{"compound": "tetragonal ZnSc₂GeO₆", "space_group": "P4/mmm", "method": "MACE-MPA-0 (machine-learned potential)", "remark": "without LO-TO splitting", "highest optical phonon frequency at Γ [cm⁻¹]": 808}
{"compound": "trigonal InMgTiCl₆", "space_group": "P312", "method": "SevenNet-l3i5 (machine-learned potential)", "ΔHf [eV per atom]": -1.55}
{"compound": "rhombohedral Be₂Zn₃S₃Te₂", "space_group": "R3m", "method": "DFT-PBEsol", "direction-averaged hole mass mh (harmonic mean) [m0]": 0.285}
{"compound": "trigonal AuCu₃Sn₄", "space_group": "P3̄m1", "method": "DFT-PBEsol", "remark": "without LO-TO splitting", "highest optical phonon frequency at Γ [cm⁻¹]": 233}